With r2SCAN meta-GGA, we obtain for Ti3AgC (space group Cmcm) an optical reflectivity R at 450 nm of 42 %, an optical reflectivity R at 550 nm of 48 %, an optical reflectivity R at 633 nm of 51 % and an optical reflectivity R at 650 nm of 52 %.
Calculations on RhPtIn (space group P63/mmc) with r2SCAN meta-GGA yield an optical reflectivity R at 450 nm of 52 %, an optical reflectivity R at 550 nm of 55 %, an optical reflectivity R at 633 nm of 60 % and an optical reflectivity R at 650 nm of 59 %.
Calculations on TiRh3 (space group P63/mmc) with r2SCAN meta-GGA yield an optical reflectivity R at 450 nm of 70 %, an optical reflectivity R at 550 nm of 67 %, an optical reflectivity R at 633 nm of 60 % and an optical reflectivity R at 650 nm of 60 %.
With r2SCAN meta-GGA, we obtain for FeRhPd2 (space group P4mm) an optical reflectivity R at 450 nm of 63 %, an optical reflectivity R at 550 nm of 67 %, an optical reflectivity R at 633 nm of 66 % and an optical reflectivity R at 650 nm of 67 %.
With r2SCAN meta-GGA, we obtain for Sc3Pd2CuIn3 (space group P-62m) an optical reflectivity R at 450 nm of 44 %, an optical reflectivity R at 550 nm of 56 %, an optical reflectivity R at 633 nm of 60 % and an optical reflectivity R at 650 nm of 59 %.
With r2SCAN meta-GGA, we obtain for ScPtAlSi (space group Cmc21) an optical reflectivity R at 450 nm of 51 %, an optical reflectivity R at 550 nm of 52 %, an optical reflectivity R at 633 nm of 52 % and an optical reflectivity R at 650 nm of 53 %.
With r²SCAN+rVV10, we obtain for Ba4AuSb2 (space group R-3m) an optical reflectivity R at 450 nm of 47 %, an optical reflectivity R at 550 nm of 38 %, an optical reflectivity R at 633 nm of 33 % and an optical reflectivity R at 650 nm of 33 %.
With r²SCAN+rVV10, we obtain for Ta2PdSe4S2 (space group C2/m) an optical reflectivity R at 450 nm of 37 %, an optical reflectivity R at 550 nm of 36 %, an optical reflectivity R at 633 nm of 35 % and an optical reflectivity R at 650 nm of 35 %.
With r2SCAN meta-GGA, we obtain for Ti2Ni9Pd (space group P4/mmm) an optical reflectivity R at 450 nm of 67 %, an optical reflectivity R at 550 nm of 63 %, an optical reflectivity R at 633 nm of 63 % and an optical reflectivity R at 650 nm of 63 %.
With r2SCAN meta-GGA, we obtain for Sc3Au4Al7 (space group C2/m) an optical reflectivity R at 450 nm of 50 %, an optical reflectivity R at 550 nm of 54 %, an optical reflectivity R at 633 nm of 57 % and an optical reflectivity R at 650 nm of 58 %.
Calculations on Ru5AlGe4 (space group P4/mmm) with r2SCAN meta-GGA yield an optical reflectivity R at 450 nm of 51 %, an optical reflectivity R at 550 nm of 44 %, an optical reflectivity R at 633 nm of 42 % and an optical reflectivity R at 650 nm of 42 %.
With r2SCAN meta-GGA, we obtain for YNi4B2 (space group P42/mnm) an optical reflectivity R at 450 nm of 58 %, an optical reflectivity R at 550 nm of 59 %, an optical reflectivity R at 633 nm of 63 % and an optical reflectivity R at 650 nm of 63 %.
Calculations on CaIr6Ga12 (space group R-3m) with r2SCAN meta-GGA yield an optical reflectivity R at 450 nm of 47 %, an optical reflectivity R at 550 nm of 47 %, an optical reflectivity R at 633 nm of 48 % and an optical reflectivity R at 650 nm of 48 %.
Calculations on ZrNb2Ru5B2 (space group Cmmm) with r2SCAN meta-GGA yield an optical reflectivity R at 450 nm of 57 %, an optical reflectivity R at 550 nm of 57 %, an optical reflectivity R at 633 nm of 58 % and an optical reflectivity R at 650 nm of 58 %.
With r2SCAN meta-GGA, we obtain for Ba2Pt6SnSb (space group C2/m) an optical reflectivity R at 450 nm of 53 %, an optical reflectivity R at 550 nm of 54 %, an optical reflectivity R at 633 nm of 54 % and an optical reflectivity R at 650 nm of 54 %.
With r2SCAN meta-GGA, we obtain for CaZrNi2As2 (space group P63/mmc) an optical reflectivity R at 450 nm of 37 %, an optical reflectivity R at 550 nm of 41 %, an optical reflectivity R at 633 nm of 44 % and an optical reflectivity R at 650 nm of 46 %.